| Compound | Symmetry | Method | Result |
|---|---|---|---|
| ScZr2Zn2 | Cmcm | r2SCAN | electrons per atom (filled shells, Sc 3d) 2.0; band centre from the Fermi level (filled shells, Sc 3d) -1.55 eV; electrons per atom (filled shells, Zr 4d) 3.4; band centre from the Fermi level (filled shells, Zr 4d) -1.56 eV; electrons per atom (filled shells, Zn 3d) 9.9; band centre from the Fermi level (filled shells, Zn 3d) -7.29 eV |
| CuNiGe2O6 | C2/c | r2SCAN+U | mean electron effective mass 8.50 m_e |
| C24H16CoN10Se2 | P-1 | r2SCAN+rVV10 | magnetisation 0.060 T |
| Cu2MnS3 | C2/m | r2SCAN | volume 17 Å³/atom |
| SbP5O15 | P21/m | r2SCAN+rVV10 | mean Bader basin volume (Sb) 8.5 Å³; mean Bader basin volume (P) 3.0 Å³; mean Bader basin volume (O) 16.0 Å³ |
| Rb2TlNiF6 | R-3 | HSE06 | computed least direct gap 2.31 eV; computed band gap with spin-orbit coupling 1.61 eV |
| Rb5AmO4 | Pmmn | r2SCAN+rVV10 shifted to the HSE06 gap | refractive index at long wavelengths 1.79; electronic permittivity 3.19; refractive index at 589 nm 1.95; birefringence at long wavelengths 0.021; birefringence at 589 nm 0.054; onset of direct absorption at 1 per μm 2.10 eV |
| Ba2Ni2Ge | R-3m | r2SCAN+rVV10 | reflectance (450 nm) 45 %; reflectance (550 nm) 44 %; reflectance (633 nm) 45 %; reflectance (650 nm) 47 % |
| pyrochlore PbSnO3 | - | r2SCAN | states at the Fermi level per eV per atom of its element (Pb 6s) 0.26; states at the Fermi level per eV per atom of its element (Pb 6p) 0.046; states at the Fermi level per eV per atom of its element (Sn 5s) 0.00; states at the Fermi level per eV per atom of its element (Sn 5p) 0.003; states at the Fermi level per eV per atom of its element (O 2p) 0.46 |
| Gd3NiPdAgIn3 | P-6 | r2SCAN | field gradient Vzz (Gd) 2.54 ×10²¹ V/m²; field gradient's asymmetry (Gd) 0.11; quadrupole coupling size (Gd) 78.1 MHz; highest NQR line (Gd) 39.1 MHz; field gradient Vzz (Ni) 2.80 ×10²¹ V/m²; field gradient's asymmetry (Ni) 0.00 |
| Ru2MnAl | P4/mmm | r2SCAN | bulk modulus 216 GPa |
| Cu9Au2Ge | P4/mmm | r2SCAN | mean interband ε2 from 800 to 2500 nm 28 |
| Mg2RuZn | Imm2 | r2SCAN | interband ε2 (0.5 eV) 26; interband ε2 (0.75 eV) 21; interband ε2 (1 eV) 18; interband ε2 (1.25 eV) 20; interband ε2 (1.5 eV) 17; interband ε2 (2 eV) 14 |
| ZrPd3Ge2 | Pmc21 | r2SCAN | absorption of a small sphere in water (400 to 700 nm) 14 μm²/μm³; absorption of a small sphere in water (700 to 1350 nm) 5.7 μm²/μm³ |
| ordered Hg0.25Cd0.75S | Pmn21 | r2SCAN + SOC | valence spin splitting 0.00 meV; conduction spin splitting 0.00 meV |
| RhPt6In | C2/m | r2SCAN | volume 16 Å³/atom |
| C22H34Co2N2O20 | P-1 | r2SCAN+rVV10 | nearest neighbours (H–O) 0.97 Å; nearest neighbours (N–H) 1.04 Å; nearest neighbours (H–C) 1.08 Å; nearest neighbours (C–O) 1.26 Å; nearest neighbours (C–C) 1.39 Å; nearest neighbours (Co–O) 2.03 Å |
| La3Cu4Zn2 | C2/m | r2SCAN | permittivity at 633 nm (ε1) -13; permittivity at 633 nm (ε2) 8.0 |
| BaCeCrN4 | P21/m | r2SCAN | volume 17 Å³/atom |
| Gd3AgSnS7 | P63 | r2SCAN | other spins edge below the valence band top 0.03 eV; other spins edge above the conduction band bottom 0.02 eV |
| CeSeBr | P21/c | r2SCAN+rVV10 | mean Bader charge (Ce) 1.87 e; mean Bader charge (Se) -1.16 e; mean Bader charge (Br) -0.71 e |
| Ag2Al2TeSe3 | C2 | r2SCAN+rVV10 | elastic constant (C11) 75.1 GPa; elastic constant (C12) 48.2 GPa; elastic constant (C13) 45.2 GPa; elastic constant (C22) 72.5 GPa; elastic constant (C23) 51.3 GPa; elastic constant (C33) 82.1 GPa |
| Sc2CuAu3 | P4mm | r2SCAN | reflectance (450 nm) 48 %; reflectance (550 nm) 51 %; reflectance (633 nm) 46 %; reflectance (650 nm) 45 % |
| PF5 | I4/m | r2SCAN+rVV10 | elastic constant (C16) 0.0 GPa |